With r2SCAN, we obtain for Nb$_4$AlC$_3$ MAX phase an EFG V$_{zz}$ (Al) of -4.45 ×10²¹ V/m², an EFG asymmetry (Al) of 0.00, a magnitude of e²qQ/h at the Al site of 15.8 MHz and a highest-frequency Al NQR line of 4.73 MHz. With r2SCAN, we obtain for SrLaMg$_2$Rh (P4/mmm) an EFG V$_{zz}$ (Sr) of 0.07 ×10²¹ V/m², an EFG asymmetry (Sr) of 0.00, a magnitude of e²qQ/h at the Sr site of 0.500 MHz, a highest-frequency Sr NQR line of 0.083 MHz, an EFG V$_{zz}$ (La) of -3.42 ×10²¹ V/m² and an EFG asymmetry (La) of 0.00. With r2SCAN, we obtain for Ca$_3$MoN$_3$ (Cmcm) an EFG V$_{zz}$ (Mo) of 23.4 ×10²¹ V/m², an EFG asymmetry (Mo) of 0.68, a magnitude of e²qQ/h at the Mo site of 12.4 MHz and a highest-frequency Mo NQR line of 3.47 MHz. Calculations on orthorhombic perovskite NaMgH$_3$ with r2SCAN yield an EFG V$_{zz}$ (Na) of -0.45 ×10²¹ V/m², an EFG asymmetry (Na) of 0.69, a magnitude of e²qQ/h at the Na site of 1.12 MHz, a highest-frequency Na NQR line of 0.606 MHz, an EFG V$_{zz}$ (Mg) of 0.107 ×10²¹ V/m² and an EFG asymmetry (Mg) of 0.49. With r2SCAN, we obtain for Cu$_4$Zn (I4/m) an EFG V$_{zz}$ (Cu) of 0.89 ×10²¹ V/m², an EFG asymmetry (Cu) of 0.86, a magnitude of e²qQ/h at the Cu site of 4.75 MHz, a highest-frequency Cu NQR line of 2.65 MHz, an EFG V$_{zz}$ (Zn) of 0.10 ×10²¹ V/m² and an EFG asymmetry (Zn) of 0.00. Calculations on SrSb$_2$O$_4$ (C2/m) with r2SCAN+rVV10 yield an EFG V$_{zz}$ (Sr) of 5.34 ×10²¹ V/m², an EFG asymmetry (Sr) of 0.33, a magnitude of e²qQ/h at the Sr site of 39.4 MHz and a highest-frequency Sr NQR line of 6.50 MHz. Calculations on Sc$_8$AlC$_4$ (I4/m) with r2SCAN yield an EFG V$_{zz}$ (Al) of 1.52 ×10²¹ V/m², an EFG asymmetry (Al) of 0.00, a magnitude of e²qQ/h at the Al site of 5.37 MHz, a highest-frequency Al NQR line of 1.61 MHz, an EFG V$_{zz}$ (C) of 0.78 ×10²¹ V/m² and an EFG asymmetry (C) of 0.25. Calculations on LiScW$_2$O$_8$ (C2/c) with r2SCAN yield an EFG V$_{zz}$ (Li) of -0.051 ×10²¹ V/m², an EFG asymmetry (Li) of 0.91, a magnitude of e²qQ/h at the Li site of 0.050 MHz, a highest-frequency Li NQR line of 0.028 MHz, an EFG V$_{zz}$ (Sc) of 1.96 ×10²¹ V/m² and an EFG asymmetry (Sc) of 0.52. Calculations on Ca2Ni16In (R3m) with r2SCAN yield an EFG V$_{zz}$ (In) of 4.79 ×10²¹ V/m², an EFG asymmetry (In) of 0.00, a magnitude of e²qQ/h at the In site of 89.4 MHz and a highest-frequency In NQR line of 14.9 MHz. With r2SCAN+rVV10, we obtain for TlHS4 (P-1) an EFG V$_{zz}$ (Tl) of -8.39 ×10²¹ V/m², an EFG asymmetry (Tl) of 0.35, an EFG V$_{zz}$ (H) of 1.69 ×10²¹ V/m², an EFG asymmetry (H) of 0.16, a magnitude of e²qQ/h at the H site of 0.117 MHz and a highest-frequency H NQR line of 0.092 MHz. With r2SCAN, we obtain for BaCu3Ga2 (Cmcm) an EFG V$_{zz}$ (Ba) of -9.84 ×10²¹ V/m², an EFG asymmetry (Ba) of 0.25, a magnitude of e²qQ/h at the Ba site of 56.1 MHz, a highest-frequency Ba NQR line of 28.4 MHz, an EFG V$_{zz}$ (Ga) of 3.52 ×10²¹ V/m² and an EFG asymmetry (Ga) of 0.90. Calculations on ZrTi$_2$B$_6$ (P6/mmm) with r2SCAN yield an EFG V$_{zz}$ (Zr) of 3.20 ×10²¹ V/m², an EFG asymmetry (Zr) of 0.00, a magnitude of e²qQ/h at the Zr site of 13.6 MHz, a highest-frequency Zr NQR line of 4.09 MHz, an EFG V$_{zz}$ (Ti) of 2.49 ×10²¹ V/m² and an EFG asymmetry (Ti) of 0.00. Calculations on AgZnPO$_4$ (P2$_1$/c) with r2SCAN yield an EFG V$_{zz}$ (P) of -0.45 ×10²¹ V/m² and an EFG asymmetry (P) of 0.35. With r2SCAN+rVV10, we obtain for orthorhombic lanthanum uranium selenide La2USe5 (Pnma) an EFG V$_{zz}$ (La) of 6.80 ×10²¹ V/m², an EFG asymmetry (La) of 0.24, a magnitude of e²qQ/h at the La site of 33.9 MHz and a highest-frequency La NQR line of 7.21 MHz. Calculations on LaSc$_2$Cu$_6$ (P6/mmm) with r2SCAN yield an EFG V$_{zz}$ (La) of 16.9 ×10²¹ V/m², an EFG asymmetry (La) of 0.00, a magnitude of e²qQ/h at the La site of 84.1 MHz, a highest-frequency La NQR line of 18.0 MHz, an EFG V$_{zz}$ (Sc) of -1.90 ×10²¹ V/m² and an EFG asymmetry (Sc) of 0.00. Calculations on Ga$_4$SnO$_8$ (C2/m) with r2SCAN yield an EFG V$_{zz}$ (Sn) of -8.01 ×10²¹ V/m² and an EFG asymmetry (Sn) of 0.63. Calculations on Ca$_2$Cu$_3$ZnGa$_4$ (P$\bar{4}$m2) with r2SCAN yield an EFG V$_{zz}$ (Ca) of 1.17 ×10²¹ V/m², an EFG asymmetry (Ca) of 0.18, a magnitude of e²qQ/h at the Ca site of 1.15 MHz, a highest-frequency Ca NQR line of 0.247 MHz, an EFG V$_{zz}$ (Zn) of -0.59 ×10²¹ V/m² and an EFG asymmetry (Zn) of 0.00. With r2SCAN, we obtain for RbPbPO$_4$ (P2$_1$/m) an EFG V$_{zz}$ (Rb) of 2.18 ×10²¹ V/m², an EFG asymmetry (Rb) of 0.71, a magnitude of e²qQ/h at the Rb site of 7.04 MHz, a highest-frequency Rb NQR line of 3.81 MHz, an EFG V$_{zz}$ (Pb) of -23.2 ×10²¹ V/m² and an EFG asymmetry (Pb) of 0.39. Calculations on MgUF$_5$ (C2/c) with r2SCAN+U yield an EFG V$_{zz}$ (Mg) of -1.37 ×10²¹ V/m², an EFG asymmetry (Mg) of 0.66, a magnitude of e²qQ/h at the Mg site of 6.61 MHz and a highest-frequency Mg NQR line of 1.85 MHz. With r2SCAN+rVV10, we obtain for Cu$_2$CdI$_4$ (P$\bar{4}$2m) an EFG V$_{zz}$ (Cu) of -0.45 ×10²¹ V/m², an EFG asymmetry (Cu) of 0.36, a magnitude of e²qQ/h at the Cu site of 2.40 MHz, a highest-frequency Cu NQR line of 1.23 MHz, an EFG V$_{zz}$ (Cd) of -0.47 ×10²¹ V/m² and an EFG asymmetry (Cd) of 0.00. With r2SCAN, we obtain for Ca3CuAl3Sn2 (P-62m) an EFG V$_{zz}$ (Sn) of -23.1 ×10²¹ V/m² and an EFG asymmetry (Sn) of 0.00. Calculations on La$_3$Ag$_2$Al (P4/mmm) with r2SCAN yield an EFG V$_{zz}$ (Al) of -1.21 ×10²¹ V/m², an EFG asymmetry (Al) of 0.00, a magnitude of e²qQ/h at the Al site of 4.31 MHz and a highest-frequency Al NQR line of 1.29 MHz. With r2SCAN+rVV10, we obtain for LiTlZrCl$_6$ (P$\bar{3}$1c) an EFG V$_{zz}$ (Zr) of -0.73 ×10²¹ V/m², an EFG asymmetry (Zr) of 0.00, a magnitude of e²qQ/h at the Zr site of 3.12 MHz, a highest-frequency Zr NQR line of 0.936 MHz, an EFG V$_{zz}$ (Cl) of 5.68 ×10²¹ V/m² and an EFG asymmetry (Cl) of 0.30. Calculations on BaPtZn$_2$Sn (I4mm) with r2SCAN yield an EFG V$_{zz}$ (Ba) of 4.72 ×10²¹ V/m², an EFG asymmetry (Ba) of 0.00, a magnitude of e²qQ/h at the Ba site of 26.9 MHz, a highest-frequency Ba NQR line of 13.5 MHz, an EFG V$_{zz}$ (Zn) of -3.22 ×10²¹ V/m² and an EFG asymmetry (Zn) of 0.03. Calculations on MgRhIn$_4$ (I4/mcm) with r2SCAN yield an EFG V$_{zz}$ (Mg) of -2.47 ×10²¹ V/m², an EFG asymmetry (Mg) of 0.00, a magnitude of e²qQ/h at the Mg site of 11.9 MHz, a highest-frequency Mg NQR line of 3.57 MHz, an EFG V$_{zz}$ (Rh) of 2.85 ×10²¹ V/m² and an EFG asymmetry (Rh) of 0.00. With r2SCAN, we obtain for SrAg2TiS4 (I222) an EFG V$_{zz}$ (Ti) of -2.11 ×10²¹ V/m², an EFG asymmetry (Ti) of 0.82, a magnitude of e²qQ/h at the Ti site of 12.6 MHz, a highest-frequency Ti NQR line of 2.50 MHz, an EFG V$_{zz}$ (S) of 4.68 ×10²¹ V/m² and an EFG asymmetry (S) of 0.07. Calculations on La$_2$RhGa$_2$ (C2/m) with r2SCAN yield an EFG V$_{zz}$ (Rh) of 1.50 ×10²¹ V/m² and an EFG asymmetry (Rh) of 0.71. With r2SCAN+rVV10, we obtain for Rb2PbSeS (P21/m) an EFG V$_{zz}$ (Pb) of -35.6 ×10²¹ V/m², an EFG asymmetry (Pb) of 0.08, an EFG V$_{zz}$ (Se) of -15.7 ×10²¹ V/m², an EFG asymmetry (Se) of 0.60, an EFG V$_{zz}$ (S) of 10.4 ×10²¹ V/m² and an EFG asymmetry (S) of 0.18. With r2SCAN, we obtain for Sc$_4$TiN$_5$ (I4/mmm) an EFG V$_{zz}$ (Ti) of -5.07 ×10²¹ V/m², an EFG asymmetry (Ti) of 0.00, a magnitude of e²qQ/h at the Ti site of 30.3 MHz and a highest-frequency Ti NQR line of 6.49 MHz. Calculations on SrMg$_2$Bi$_2$ (P$\bar{3}$m1) with r2SCAN+rVV10 yield an EFG V$_{zz}$ (Sr) of -0.43 ×10²¹ V/m², an EFG asymmetry (Sr) of 0.00, a magnitude of e²qQ/h at the Sr site of 3.14 MHz, a highest-frequency Sr NQR line of 0.523 MHz, an EFG V$_{zz}$ (Mg) of -0.058 ×10²¹ V/m² and an EFG asymmetry (Mg) of 0.00. With r2SCAN, we obtain for Mg$_2$Au$_4$Sn (C2/m) an EFG V$_{zz}$ (Sn) of 4.60 ×10²¹ V/m² and an EFG asymmetry (Sn) of 0.78. With r2SCAN, we obtain for Na$_3$LaU$_2$N$_6$ (C2/m) an EFG V$_{zz}$ (La) of 27.2 ×10²¹ V/m², an EFG asymmetry (La) of 0.99, a magnitude of e²qQ/h at the La site of 135 MHz, a highest-frequency La NQR line of 25.9 MHz, an EFG V$_{zz}$ (U) of 67.9 ×10²¹ V/m² and an EFG asymmetry (U) of 0.54.